Calculated properties

Task: estimate the GGA-PBEsol result for the (11-20) surface of MgZnO2 (space group P3m1) (4.9 Å film).
Answer: E_vac − E_CBM 3.46 eV

Q: What does PBEsol+U give for the (0001) surface plane of ilmenite-type nickel titanium trioxide (t_film = 9.2 Å)?
A: The E_vac − E_CBM is 3.06 eV.

Q: What does r2SCAN+rVV10 give for a two-dimensional crystal of PbO (plumbous oxide) (space group Pmn21, #31) (1-layer-thick film)?
A: The E_vac − E_CBM is 2.21 eV.

Q: What does GGA-PBEsol give for a neutral C vacancy in a sheet of GeC (32-atom cell) (remark: doubtful)?
A: The E_vac − E_CBM is 4.35 eV.

Task: estimate the optB88-vdW result for the (11-20) surface plane of PtSeTe (space group P3m1, #156) (t_film = 3.9 Å).
Answer: E_vac − E_CBM 4.42 eV

Q: What does r2SCAN+rVV10 give for a two-dimensional crystal of 3R-MoSSe (space group R3m, #160) (2-layer) (remark: doubtful)?
A: The E_vac − E_CBM is 3.86 eV.

Task: estimate the GGA-PBE result for the (0 0 1) surface plane of NaBiO2 (space group C2/c, #15) (t_film = 9.6 Å).
Answer: E_vac − E_CBM 2.62 eV

Q: What does r²SCAN give for a sheet of WSeTe (remark: doubtful)?
A: The E_vac − E_CBM is 3.32 eV.

Experiment gives MoS2 (P63/mmc) an electron affinity of 4 eV.
Q: What does r2SCAN+D3(BJ)-ATM give for a sheet of 3R-MoS2 (space group R3m) (4 layers) (remark: doubtful)?
A: The E_vac − E_CBM is 4.39 eV.

Q: What does HSE06@PBE give for the (11-20) surface plane of InAlPAs (space group P3m1, #156) (t_film = 8.1 Å)?
A: The E_vac − E_CBM is 3.57 eV.

Task: estimate the GGA-PBEsol result for the (110) surface of rutile GeO2 (space group P42/mnm) (9.4 Å film).
Answer: E_vac − E_CBM 6.30 eV

Q: What does LDA give for a two-dimensional crystal of GaAlO3 (space group R3m, #160) (1-layer-thick film) (remark: doubtful)?
A: The E_vac − E_CBM is 7.23 eV.

Q: What does LDA give for a two-dimensional crystal of Al3BN4?
A: The E_vac − E_CBM is 2.62 eV.

Task: estimate the GGA-PBEsol result for the (1 0 0) surface plane of GaAl2P2N (space group Imm2, #44) (t_film = 5.4 Å).
Answer: E_vac − E_CBM 4.88 eV

Task: estimate the rev-vdW-DF2 result for a sheet of SnGeSSe (space group P21/m) (2 layers).
Answer: E_vac − E_CBM 4.02 eV

Q: What does LDA give for a two-dimensional crystal of MoSeTe (space group R3m, #160) (2-layer) (remark: doubtful)?
A: The E_vac − E_CBM is 3.63 eV.